{"compound": "gas-phase ion-pair formation e⁻ + ZrCl4(thf) → ZrCl3(thf)⁺ + Cl⁻ + e⁻", "system": "thf: tetrahydrofuran", "method": "r2SCAN-D4//ωB97X-D3(BJ)", "remark": "not checked against measurements", "0 K thermochemical threshold energy [eV]": 6.90}
{"compound": "the reaction RhF6* + AlCl2* → RhF5* + AlCl2F* on Al/Rh-terminated RhAl(110)", "method": "harmonic transition-state theory on r2SCAN+rVV10//rev-vdW-DF2", "remark": "the same calculation in rev-vdW-DF2 missed its lab check on barriers; only an estimate, as no saddle converged", "300 °C reverse rate constant per site at unit coverages, log10(k/s⁻¹)": -24.3}
{"compound": "gas-phase dissociative ionization e⁻ + InMe(OMe) → InMe⁺ + OCH3 + 2 e⁻", "method": "CCSD(T)//ωB97X-D3(BJ)", "remark": "not checked against measurements", "0 K thermochemical threshold energy [eV]": 9.28}
{"compound": "a-Ga-Zn-O (cation ratio Ga:Zn = 2:1)", "system": "O atom (neighbours Ga at 1.81 Å (which has 4 O), Ga at 1.87 Å (5 O), Zn at 2.13 Å (4 O); 2.39 Å from the defect) at interstitial H (charge 0; as H on metal; nearest metals Zn at 1.8 Å, Zn at 1.9 Å, Zn at 2.8 Å, Zn at 3.1 Å and Ga at 3.3 Å)", "method": "HSE06 on r2SCAN geometries", "remark": "a learned potential made the glass; this form is never the stable one in HSE06", "isotropic ¹⁷O hyperfine constant a_iso [MHz]": -35.9, "principal ¹⁷O hyperfine coupling constant of smallest magnitude [MHz]": -26.4, "principal value of A(¹⁷O) with the second-largest magnitude [MHz]": -26.4, "principal ¹⁷O HFCC (largest in magnitude) [MHz]": -54.9}
{"compound": "the gas-phase dissociative electron attachment e⁻ + GaCl2(NMe2) → GaCl(NMe2) + Cl⁻", "method": "B2GP-PLYP-D3(BJ)//ωB97X-D3(BJ)", "remark": "not checked against measurements", "0 K thermochemical threshold energy [eV]": 0.83}
{"compound": "Cu3Au", "space_group": "Pm-3m", "system": "slip by 1/2[1-10] on (111), between atomic planes 2.16 Å apart", "method": "r2SCAN", "remark": "not checked against measurements", "unstable stacking-fault energy, also relaxed sideways [mJ/m²]": 295, "position of the unstable stacking fault as a fraction of the slip vector (normal and lateral relaxation)": 0.73}
{"compound": "organosilicate glass (SiCOH) with CH3/Si = 2/3 (Si27C18O45H54 model)", "system": "reaction Si-O + HBr → Si-Br + H-O of one molecule with one Si-O bond, at one Si–O–Si linkage of 140°, 1.63 Å breaking bond selected for a low-energy saddle point, target Si bonded to 3 O and 1 C, leaving O to 2 Si", "method": "PBE0-D3(BJ) on r2SCAN+rVV10 geometries", "remark": "not checked against measurements; the glass is a bond-switching model", "relative energy ΔE of the reactant complex (free gas + empty glass = 0) [eV]": -0.38}
{"compound": "β-Si3N4(0001) with 6.0 NH2 and 6.0 NH per nm²", "system": "intact adsorbed AlMe2(OiPr), coverage 0.67 per nm²", "method": "r2SCAN on r2SCAN+rVV10 geometries", "adsorbate-induced vacuum level shift relative to the adsorbate-free surface [eV]": 0.78}
{"compound": "gas-phase ion-pair formation e⁻ + Si(OMe)3 → Si(OMe)2⁺ + OCH3⁻ + e⁻", "method": "CCSD(T)//ωB97X-D3(BJ)", "remark": "not checked against measurements", "0 K thermochemical threshold energy [eV]": 9.89}
{"compound": "substitutional H on an O site in amorphous indium gallium oxide (In/Ga = 2/1)", "system": "defect charge +1, H bridging two In at 1.77 and 1.97 Å, H to nearest O 2.50 Å", "method": "r2SCAN", "remark": "a learned potential made the glass; this method's wavenumbers just missed their lab check", "frequency of the highest harmonic H mode [cm^-1]": 1656, "H Bader charge [e]": -0.39}
{"compound": "a-Al2O3 (7.2 OH/nm²)", "system": "reaction [C2H3O2]* + MoOF4 → F* + [C2H3O2]MoOF3* at a full inhibitor layer of acetic acid (bound by AcOH + OH* → C2H3O2* + H2O; 5.4 per nm²), less one molecule per cell,, 1.11 nm² supercell, gas pressure 10 Pa", "method": "transition-state theory on HSE06-D3(BJ)//r2SCAN+rVV10", "remark": "not checked against measurements; an unconfirmed saddle; one patch of a glass that a learned potential made; the reference layer relaxed to a lower form; the slab has a lower form; with estimated vibrations", "log10(k/s⁻¹) from the adsorbed state at 400 °C": 6.5}
{"compound": "hydroxylated m-ZrO2(-111) surface (4.5 bridging OH/nm²)", "system": "H2O adsorbed on a full inhibitor layer of acetylacetone (enol) (bound by Hacac + OH* → C5H7O2* + H2O; 3.0 per nm²), 1.33 nm² supercell, gas pressure 10 Pa", "method": "transition-state theory on rev-vdW-DF2//r2SCAN+rVV10", "remark": "r2SCAN+rVV10 missed its lab check on layers' densities and losses", "log₁₀ of the equilibrium fractional surface coverage of the undissociated molecule at 250 °C, reactions excluded": -6.0}